## pristine (010) facet of Pnma NiSi (smallest lattice constant b), F atom (bonded to W, and to Ni of the surface) of intact adsorbed WF6, θ = 0.89 nm⁻²
PBEsol ΔSCF on r²SCAN+rVV10 geometries results
remark: not checked against measurements; the thin slab distorts; the surface is metastable, as it has a lower form; partly dissociated, with a bond stretched by over 18%; at best metastable, as a reacted form is lower
ΔBE(F 1s) vs. F bonded to W in WF₆(g) (adsorbate-free surface work function Φ added): -3.87 eV

## Si(100)-(2×1), with one Cl on each dimer atom, F atom (bonded to Si of the surface; F-surface Si 1.58 Å; one of 2 alike) of reacted NF3 (split into N (on Si) and 3 × F (on Si)), coverage 0.85 per nm²
r²SCAN ΔSCF on r²SCAN+rVV10 geometries results
remark: not checked against measurements; other products may be lower
F 1s binding energy shift relative to F bonded to N in gas-phase NF₃: -2.97 eV
F 1s initial-state shift vs. N-bound F in NF₃(g): -1.34 eV
final-state contribution to the F 1s core-level shift relative to F bonded to N in gas-phase NF₃: -1.63 eV